DFT results

Crystal & Case & Method & Remark & N 1s core-level shift relative to N bonded to 2 C and one Hf in gas-phase Hf(NEtMe)4 [eV] \\
\hline
dried amorphous SiO2, with strained, exposed Si and 1.4 free OH per nm² & N atom (bonded to 2 C and Hf; one of 2 alike) of intact adsorbed Hf(NEtMe)4, coverage 0.69 per nm² & HSE06 ΔSCF on r²SCAN+rVV10 geometries & not checked against measurements; one small patch, and a learned potential made the glass; the surface is metastable, as it has a lower form; at best metastable, as a reacted form is lower & 0.31 \\